Q: What does r2SCAN with HSE06 band edges give for ZrGe₂O₆ (No. 15) (remark: only lower bounds)?
A: The p-type Fermi-level pinning energy relative to the valence band maximum is 1.96 eV.

Task: estimate the r2SCAN+rVV10 with HSE06 band edges result for magnesium cadmium zinc telluride (MgCdZn₂Te₄) (No. 121).
Answer: p-type Fermi-level pinning energy relative to the valence band maximum -0.17 eV and n-type Fermi-level limit below the conduction band edge 0.23 eV

Task: estimate the r2SCAN with HSE06 band edges result for Ca₃SeS₂ (No. 164).
Answer: p-type Fermi-level pinning energy relative to the valence band maximum -0.37 eV and n-type Fermi-level limit below the conduction band edge -1.27 eV

Task: estimate the r2SCAN with HSE06 band edges result for calcium bismuth oxide (CaBi₂O₄) (No. 15).
Answer: p-type Fermi-level pinning energy relative to the valence band maximum 1.40 eV and n-type Fermi-level limit below the conduction band edge 0.51 eV

Task: estimate the r2SCAN with HSE06 band edges result for BiO2 (C2/c).
Answer: p-type Fermi-level pinning energy relative to the valence band maximum 0.86 eV and n-type Fermi-level limit below the conduction band edge -0.07 eV

Q: What does r2SCAN+rVV10 with HSE06 band edges give for 2H-tungsten disulfide (No. 194) (remark: only lower bounds)?
A: The p-type Fermi-level pinning energy relative to the valence band maximum is -1.60 eV and the n-type Fermi-level limit below the conduction band edge is -1.03 eV.

Q: What does r2SCAN with HSE06 band edges give for platinum tin telluride (PtSnTe) (No. 29)?
A: The p-type Fermi-level pinning energy relative to the valence band maximum is -0.36 eV and the n-type Fermi-level limit below the conduction band edge is -0.96 eV.

Task: estimate the r2SCAN+rVV10 with HSE06 band edges result for BiSb₃Se₆ (No. 11).
Answer: p-type Fermi-level pinning energy relative to the valence band maximum -0.14 eV and n-type Fermi-level limit below the conduction band edge 0.20 eV